Simulation summary

Calculations on HCOOH on the (111) face of rhodium precovered by N,N′-dimethylacetamidinate at 2.5 per nm² (1.57 nm² cell, Me-amd: N,N'-dimethylacetamidinate) with rev-vdW-DF2 yield a longest O-C bond length within the adsorbate of 1.34 Å, a C-H bond length within the adsorbate of 1.12 Å and a O-H bond length within the adsorbate of 1.01 Å.